Tl3SbTe3 (R3m, No. 160) (shear strain of +3% between the [1-100] and [0001] directions) was studied in PBE, where its average nearest-neighbour interatomic distance equals 3.063 angstrom, its minimum distance from Sb to its nearest neighbors equals 2.831 angstrom and its maximum distance from Sb to its first-shell neighbors equals 2.834 angstrom.
AlSc2Ga3N6 (P3m1) (+2% uniaxial strain along [0001], other dimensions held) was studied in PBEsol, where its average nearest-neighbour interatomic distance equals 2.138 angstrom, its minimum distance from Ga to its nearest neighbors equals 2.131 angstrom and its maximum distance from Ga to its first-shell neighbors equals 2.168 angstrom.
γ-Nb4N3 (I4/mmm, No. 139) (+3% biaxial (001) strain at constant perpendicular cell length) was studied in PBEsol, where its average nearest-neighbour interatomic distance equals 2.151 angstrom, its minimum distance from Nb to its nearest neighbors equals 2.143 angstrom and its maximum distance from Nb to its first-shell neighbors equals 2.242 angstrom.
Within r2SCAN, MoRu9 (P-6m2, No. 187) (-1.5% biaxial (0001) strain at constant perpendicular cell length) is found to have an average nearest-neighbour interatomic distance of 2.630 angstrom, a minimum distance from Ru to its nearest neighbors of 2.618 angstrom and a maximum distance from Ru to its first-shell neighbors of 2.713 angstrom.
Within PBEsol, C5Si7 (P3m1) (+3.6% shear strain between [1-100] and [0001]) is found to have an average nearest-neighbour interatomic distance of 1.851 angstrom, a minimum distance from Si to its nearest neighbors of 1.881 angstrom and a maximum distance from Si to its first-shell neighbors of 1.936 angstrom.
Within r2SCAN, Ga4Al2N3As3 (P3m1, No. 156) (-3% biaxial (0001) strain at constant perpendicular cell length) is found to have an average nearest-neighbour interatomic distance of 2.073 angstrom, a minimum distance from Ga to its nearest neighbors of 1.934 angstrom and a maximum distance from Ga to its first-shell neighbors of 2.366 angstrom.
Al3GaO6 (R3) (+2% biaxial strain in the (0001) plane, other dimensions held) was studied in PBEsol, where its average nearest-neighbour interatomic distance equals 1.902 angstrom, its minimum distance from O to its nearest neighbors equals 1.894 angstrom and its maximum distance from O to its first-shell neighbors equals 2.121 angstrom.
rocksalt indium nitride (with the lattice vectors of ScN) was studied in PBE, where its average nearest-neighbour interatomic distance equals 2.259 angstrom and its ⟨d⟩ from the In site to its 6 NNs equals 2.259 angstrom.
A sheet of InS (on the lattice of InSe) was studied in PBE, where its average nearest-neighbour interatomic distance equals 2.595 angstrom, its out-of-plane distance between the outermost atoms equals 5.003 angstrom and its ⟨d⟩ from the S site to its 3 NNs equals 2.595 angstrom.
fluorite cadmium fluoride (Fm-3m, No. 225) (with the lattice vectors of CaF2) was studied in PBEsol, where its average nearest-neighbour interatomic distance equals 2.349 angstrom and its ⟨d⟩ from the Cd site to its 8 NNs equals 2.349 angstrom.
IrCu5 (C2/m, No. 12) (with the lattice vectors of NiCu5) was studied in PBEsol, where its average nearest-neighbour interatomic distance equals 2.451 angstrom and its ⟨d⟩ from the Ir site to its 12 NNs equals 2.523 angstrom.
Within PBE, Ru5Mo (P-3m1, No. 164) (with the lattice vectors of Ru5Co) is found to have an average nearest-neighbour interatomic distance of 2.612 angstrom and a ⟨d⟩ from the Mo site to its 12 NNs of 2.683 angstrom.
Within PBEsol, Cu2GaBS4 (I-4) (on the lattice of Cu2GaBSe4) is found to have an average nearest-neighbour interatomic distance of 2.171 angstrom and an average distance from the S site to the atoms in its nearest-neighbour shell of 2.023 angstrom.
GaIn5N6 (P3m1) (+2.4% uniaxial strain along [0001], other dimensions held) was studied in PBEsol, where its average nearest-neighbour interatomic distance equals 2.116 angstrom, its minimum distance from N to its nearest neighbors equals 1.952 angstrom and its maximum distance from N to its first-shell neighbors equals 2.208 angstrom.
A freestanding sheet of AuCuO4Cl2 was studied in PBE, where its average nearest-neighbour interatomic distance equals 1.734 angstrom, its out-of-plane distance between the outermost atoms equals 2.743 angstrom, its length of lattice vector a equals 3.954 angstrom, its unit-cell parameter b equals 7.122 angstrom and its ⟨d⟩ from the Cl site to its 2 NNs equals 2.358 angstrom.
Within PBEsol, ZrVSe4 (Pc) (+1.6% biaxial strain in the (001) plane, other dimensions held) is found to have an average nearest-neighbour interatomic distance of 2.543 angstrom, a minimum distance from Zr to its nearest neighbors of 2.574 angstrom and a maximum distance from Zr to its first-shell neighbors of 2.800 angstrom.
RuCu4Al10 (R-3m, No. 166) (+2.4% biaxial (0001) strain at constant perpendicular cell length) was studied in PBEsol, where its average nearest-neighbour interatomic distance equals 2.513 angstrom, its minimum distance from Cu to its nearest neighbors equals 2.500 angstrom and its maximum distance from Cu to its first-shell neighbors equals 2.586 angstrom.
SrGaGeH (P3m1, No. 156) was studied in PBE (remark: doubtful), where its average nearest-neighbour interatomic distance equals 2.161 angstrom.
HfTaNb2N4 (Pmm2, No. 25) (-1.5% biaxial (001) strain at constant perpendicular cell length) was studied in LDA, where its average nearest-neighbour interatomic distance equals 2.158 angstrom, its minimum distance from Nb to its nearest neighbors equals 2.163 angstrom and its maximum distance from Nb to its first-shell neighbors equals 2.191 angstrom.
GaAlP2 (P3m1) (+1% uniaxial strain along [0001], other dimensions held) was studied in r2SCAN, where its average nearest-neighbour interatomic distance equals 2.370 angstrom, its minimum distance from P to its nearest neighbors equals 2.368 angstrom and its maximum distance from P to its first-shell neighbors equals 2.397 angstrom.
Na2H3CO4F (P21/m, No. 11) (+2% biaxial (010) strain at constant perpendicular cell length) was studied in r2SCAN, where its average nearest-neighbour interatomic distance equals 1.366 angstrom, its minimum distance from Na to its nearest neighbors equals 2.348 angstrom and its maximum distance from Na to its first-shell neighbors equals 2.537 angstrom.
LiAgTaNbO6 (R3, No. 146) (with the lattice vectors of NaLiTaNbO6) was studied in PBEsol, where its average nearest-neighbour interatomic distance equals 1.976 angstrom and its ⟨d⟩ from the Ag site to its 6 NNs equals 2.500 angstrom.
Within r2SCAN, PtPdGeSi (P21/m, No. 11) (+1% biaxial (100) strain at constant perpendicular cell length) is found to have an average nearest-neighbour interatomic distance of 2.456 angstrom, a minimum distance from Si to its nearest neighbors of 2.407 angstrom and a maximum distance from Si to its first-shell neighbors of 2.601 angstrom.
A freestanding sheet of HfZrSe2Te2 (uniaxial strain of +6% parallel to the shortest primitive vector, no Poisson relaxation) was studied in PBE, where its average nearest-neighbour interatomic distance equals 2.767 angstrom, its out-of-plane distance between the outermost atoms equals 3.589 angstrom, its minimum distance from Se to its nearest neighbors equals 2.679 angstrom and its maximum distance from Se to its first-shell neighbors equals 2.753 angstrom.